formula & case & method & remark & result \\
\hline
Si$_{0.5}$Ge$_{0.5}$(100)-(2×1), with one Cl on each dimer atom & etch step (*Ge)2GeCl2 + HCl(g) → (*Ge)GeCl3 + *GeH (HCl breaking the Ge-Ge back bond; once the site has reacted with 1 Cl2), at a site where one Ge atom starts bonded to Cl at 2.14, Cl at 2.25, Ge at 2.43, Ge at 2.53 Å, 1.22 nm² cell & transition-state theory on HSE06-D3(BJ)//r²SCAN+rVV10 & r2SCAN+rVV10 missed its lab check on barriers; includes the strain of a crowded layer; one random arrangement of the alloy & log10(rate/s⁻¹) per free site, from the gas at 1 Torr and 25 °C -14.5; log10(rate/s⁻¹) per free site, from the gas at 1 Torr and 250 °C -6.8; log10(rate/s⁻¹) per free site, from the gas at 1 Torr and 600 °C -2.5; log10 k (k in s⁻¹) at 25 °C, starting from the adsorbed state -9.8; log10 k (k in s⁻¹) at 250 °C, starting from the adsorbed state -0.3; log10 k (k in s⁻¹) at 600 °C, starting from the adsorbed state 4.7 \\
mono-H-terminated Si(100)-(2×1) (one H bonded to each dimer atom) & etch step (*Si)2(*SiH)SiH + NH3(g) → (*Si)2SiH(NH2) + *SiH2 (NH3 breaking the Si-Si dimer bond), 1.18 nm² supercell & transition-state theory on RPBE//r²SCAN+rVV10 & r2SCAN+rVV10 missed its lab check on barriers & log10(rate/s⁻¹) per free site, from the gas at 1 Torr and 25 °C -18.3; log10(rate/s⁻¹) per free site, from the gas at 1 Torr and 250 °C -9.1; log10(rate/s⁻¹) per free site, from the gas at 1 Torr and 600 °C -4.2 \\
amorphous SiO$_2$ (4.1 OH/nm²) & etch step (*O)3Si(OH) + H2O(g) → (*O)2Si(OH)2 + *OH (H2O breaking the Si-O back bond), site with one Si atom initially bonded to four O atoms (1.59, 1.61, 1.64, 1.65 Å), 1.45 nm² surface cell & transition-state theory on RPBE//r²SCAN+rVV10 & r2SCAN+rVV10 missed its lab check on barriers; a higher saddle may lie on the way; one patch of a glass that a learned potential made; one site of one small amorphous model; the surface is metastable, as it has a lower form & log10(rate/s⁻¹) per free site, from the gas at 1 Torr and 25 °C -21.8; log10(rate/s⁻¹) per free site, from the gas at 1 Torr and 250 °C -11.7; log10(rate/s⁻¹) per free site, from the gas at 1 Torr and 600 °C -6.3; log10 k (k in s⁻¹) at 25 °C, starting from the adsorbed state -17.1; log10 k (k in s⁻¹) at 250 °C, starting from the adsorbed state -4.4; log10 k (k in s⁻¹) at 600 °C, starting from the adsorbed state 2.4 \\